compound & space group & case & functional & remark & result \\
\hline
β-brass (CuZn) & Pm-3m & Al substituting for Zn, 1 in 16 & PBE & - & N(E) within ~0.4 eV of E$_{F}$ 0.256 states/eV per atom \\
antiperovskite Mn3AgN & Pm-3m & - & PBE & doubtful & N(E) within ~0.4 eV of E$_{F}$ 0.531 states/eV per atom \\
GePb$_{2}$ & I$\bar{4}$m2 & neutral vacancy on the Pb sublattice (next to 4 Ge), periodic cell with 30 atoms & PBE & - & N(E) within ~0.4 eV of E$_{F}$ 0.451 states/eV per atom \\
La$_{5}$Sb$_{3}$ & P6$_{3}$/mcm & neutral vacancy on the La sublattice (8-fold site), periodic cell with 32 atoms & PBE & - & N(E) within ~0.4 eV of E$_{F}$ 1.062 states/eV per atom \\
TiNbInC & P$\bar{6}$m2 & N atom occupying a C lattice site, 1/8 substitution & r2SCAN & - & N(E) within ~0.4 eV of E$_{F}$ 0.382 states/eV per atom \\
Cu2TlTe2 & I4/mmm & - & r2SCAN & - & N(E) within ~0.4 eV of E$_{F}$ 0.364 states/eV per atom \\
Ti3SeS2 & P-6m2 & V substituting for Ti (next to 3 S and 3 Se), 16.7% V & PBE & - & N(E) within ~0.4 eV of E$_{F}$ 0.512 states/eV per atom \\
MnSn$_{2}$ & I4/mcm & Mo atom occupying a Mn lattice site, doped with 25% molybdenum & LAK & - & N(E) within ~0.4 eV of E$_{F}$ 0.511 states/eV per atom; spin polarisation in the vicinity of the Fermi level -18.81 %; M$_{tot}$ per cell 9.405 μ_B; maximum atom-resolved spin moment 3.682 μ_B \\
InNa3O2 & Pmmm & Zn substituting for In, 1 in 4 & r2SCAN & - & N(E) within ~0.4 eV of E$_{F}$ 0.176 states/eV per atom \\
AuInSe2 & R3m & - & revTPSS & - & N(E) within ~0.4 eV of E$_{F}$ 0.197 states/eV per atom \\
CsOs2O6 & I41/amd & neutral Cs vacancy, 36-atom cell & SCAN & doubtful: the average over energy may be far from the value at the Fermi level itself, and can even change the other way & N(E) within ~0.4 eV of E$_{F}$ 0.595 states/eV per atom \\
WAl$_{12}$ & Im$\bar{3}$ & In atom occupying an Al lattice site, 1/24 substitution & PBEsol & - & N(E) within ~0.4 eV of E$_{F}$ 0.331 states/eV per atom \\
Sb$_{4}$As$_{3}$Br$_{3}$ & P$\bar{1}$ & Cl atom occupying a Br lattice site (next to 6 Sb), 1/9 substitution & LDA & - & N(E) within ~0.4 eV of E$_{F}$ 0.207 states/eV per atom \\
TiHfCN & R3m & P atom occupying a C lattice site, 1/7 substitution & RPBE & - & N(E) within ~0.4 eV of E$_{F}$ 0.304 states/eV per atom \\
RhGe & Pnma & neutral Ge-on-Rh antisite, periodic cell with 32 atoms & PBEsol & - & N(E) within ~0.4 eV of E$_{F}$ 0.361 states/eV per atom \\
rock-salt AlAs & Fm-3m & - & optB88-vdW & - & N(E) within ~0.4 eV of E$_{F}$ 0.374 states/eV per atom \\
SbBN2 & P3m1 & C substituting for N (site 4 of 4), 1 in 16 & optB88-vdW & - & N(E) within ~0.4 eV of E$_{F}$ 0.129 states/eV per atom \\
Ru$_{2}$CoSn & Fm$\bar{3}$m & neutral Co-on-Sn antisite, periodic cell with 32 atoms & PBEsol & - & N(E) within ~0.4 eV of E$_{F}$ 1.433 states/eV per atom; spin polarisation in the vicinity of the Fermi level -21.74 %; maximum atom-resolved spin moment 1.810 μ_B \\
W6MoN7 & P-6m2 & - & r2SCAN+D3(BJ)-ATM & - & N(E) within ~0.4 eV of E$_{F}$ 0.503 states/eV per atom \\
MoGaAs & Fmm2 & Sb atom occupying an As lattice site, 20% Sb doping, +0.8% biaxial strain in the (110) plane & r2SCAN+rVV10 & - & N(E) within ~0.4 eV of E$_{F}$ 0.217 states/eV per atom \\
IrCoCuAl$_{3}$ & P4mm & neutral Co-on-Al antisite (next to 6 Al, 4 Co and 4 Ir), periodic cell with 24 atoms & r2SCAN & - & N(E) within ~0.4 eV of E$_{F}$ 0.277 states/eV per atom; spin polarisation in the vicinity of the Fermi level -16.69 %; maximum atom-resolved spin moment 2.044 μ_B \\
HfTi6N7 & P-1 & - & r2SCAN & - & N(E) within ~0.4 eV of E$_{F}$ 0.402 states/eV per atom \\
BaPbSO$_{6}$ & F$\bar{4}$3m & neutral vacancy on the Ba sublattice, periodic cell with 36 atoms & AM05 & doubtful: the average over energy may be far from the value at the Fermi level itself, and can even change the other way & N(E) within ~0.4 eV of E$_{F}$ 0.877 states/eV per atom \\
211 MAX phase Nb$_{2}$AlC & - & In atom occupying an Al lattice site, 1/8 substitution & PBE & - & N(E) within ~0.4 eV of E$_{F}$ 0.363 states/eV per atom \\